PBEsol0 run on Rb2TlFeO4 [I-4] (remark: not the ground state) finished: maximum local spin moment = 4.065 μ_B
r2SCAN+rVV10 run on CrF6InSn [P3, no. 143], nanosheet, 2 monolayers (remark: doubtful) finished: maximum local spin moment = 2.864 μ_B
r2SCAN meta-GGA run on α-tellurium(IV) oxide [P41212, no. 92], Mo_{Te} center, 12.5% Mo substitution (remark: doubtful: differences from other cells or methods may come from unequal k-meshes, smearings or other settings) finished: maximum local spin moment = 1.187 μ_B
PBEsol+SOC run on MnPtSe4 [C2/m, no. 12] (remark: not the ground state; doubtful: the moment doesn't fit the electron count, so bands are partly filled on this k-mesh) finished: maximum local spin moment = 3.106 μ_B, max. abs. orbital moment on a single atom = 0.028 μ_B
BEEF-vdW run on fergusonite gadolinium orthotantalate [C2/c, no. 15] finished: maximum local spin moment = 6.760 μ_B
r2SCAN+rVV10 run on BaO6PtRu (11-20) [P312, no. 149], d_slab = 7.9 Å finished: maximum local spin moment = 0.870 μ_B
BEEF-vdW run on FeSbV [P63/mmc, no. 194] (remark: doubtful) finished: maximum local spin moment = 0.542 μ_B
HSE06 hybrid DFT run on C4MoSi3 [Fmm2, no. 42] finished: maximum local spin moment = 1.642 μ_B